Calculations on ordered Ga0.5Al1.5S3 (R3) (+1.6% biaxial strain in the (0001) plane) with DFT-PBE yield a cell volume per atom of 18.2 Å³ per atom.

Calculations on NiFe3 (Pm-3m) with DFT (LDA) (remark: doubtful) yield a cell volume per atom of 9.7 Å³ per atom.

Calculations on LiGaGe-type lithium zinc antimonide (at 3 GPa) with r²SCAN+rVV10 yield a cell volume per atom of 19.0 Å³ per atom.

With DFT-PBE, we obtain for CoSr2GeSi2 (Fmmm) a cell volume per atom of 23.2 Å³ per atom.

With DFT-PBE, we obtain for GeSiCSn (Pmm2) a cell volume per atom of 18.7 Å³ per atom.

With DFT-PBE, we obtain for TiMoC (P3m1) a cell volume per atom of 12.6 Å³ per atom.

With PET-OMat-S (machine-learned potential), we obtain for ScInN2 (R-3m) (+1.2% biaxial strain in the (0001) plane) a cell volume per atom of 12.5 Å³ per atom.

Calculations on NbHf5C3N3 (P3m1) with DFT-PBE yield a cell volume per atom of 11.9 Å³ per atom.